{"formula": "HfAg2Zn9", "sg": "R-3m", "xc": "DFT-r2SCAN", "bulk modulus [GPa]": 104}